Simulation summary

hydroxylated (101) face of α-cristobalite SiO2 with 4.9 OH nm⁻² present as single silanols, band of the symmetric Hf-N stretch of N bonded to two C and Hf (mixed with the rock of CH3 bonded to N; symmetric N-C stretch of CH3 bonded to N; one mode per cell) at the reacting site after the step Zn-O-H* + Hf(NMe2)4 → Zn-O-Hf(NMe2)3* + HNMe2 (earlier: ZnMe2 binds at O-H and loses Me as CH4, then H2O replaces the grafted group's Me with OH, releasing CH4), 1.6 nm² cell by rev-vdW-DF2 (remark: such values missed their lab check in r2SCAN+rVV10; the product may have lower forms) -> harmonic normal-mode frequency 521 1/cm